[PET-OMat-S (machine-learned potential)] Ag2Cu4AsPS8 (space group Pm): formation energy = -0.2 eV per atom
[v2-sregTM] Ti3B4 (space group C2/m, monoclinic): density of states within about 0.4 eV of the Fermi level = 0.390 states/eV per atom
[HSE06] Y3Sc2GaN6 (space group Cm), neutral Ga-on-Sc antisite (site 1 of 2), 36-atom cell, from the pure elements: formation energy = 4.4 eV
[HSE06] Mn2AlO6, (10-10) slab, thickness ≈ 8 Å, indices referred to the ordered cell, Fe substituted for the outermost Mn (remark: doubtful): ionization potential = 7.5 eV
[HSE06] orthorhombic LaGaO3 (space group Pnma), Eu substituting for La, 1 in 8: computed gap between filled and empty levels = 2.835 eV, net spin moment of the cell = 6 μB, largest spin moment on one atom = 5.909 μB
[PBEsol] ordered GaP0.25As0.5Sb0.25 (space group P-42m, tetragonal), N replacing As, on 1 of 8 sublattice sites: computed gap between filled and empty levels = 0.000 eV
[r²SCAN] BaSrCrO4(110) (space group P21/m, monoclinic), 8.0 Å thick layer: electron affinity = 1.3 eV
[PBEsol] BaCuZn2 (space group R-3m), (11-20) surface, 6.4 Å film: surface energy = 0.8 J/m²
[r2SCAN+D3(BJ)-ATM] Ti3Sn12S15P2Se13 (space group Cm), far pair (remark: doubtful: it includes the strain energy of another functional's geometry): interaction energy of the pair (negative for attraction) = -0.142 eV
[HSE06] Co2AlSiGe2 (space group P-4m2, tetragonal): computed band gap = 0.0 eV
[r²SCAN] Ba2AgZn7 (space group P-4m2, tetragonal), Cd replacing Zn (site 3 of 5), on 1 of 28 sublattice sites (remark: doubtful: the k-mesh, or the interpolation on it, may be too coarse): lattice constant a = 4.560 Å, lattice constant c = 10.79 Å
[HSE06] ordered Mg0.5Cd0.5S (space group P-4m2, tetragonal), Li replacing Mg, on 1 of 8 sublattice sites: computed widest gap near the Fermi level = 2.958 eV, computed gap between filled and empty levels = 0.000 eV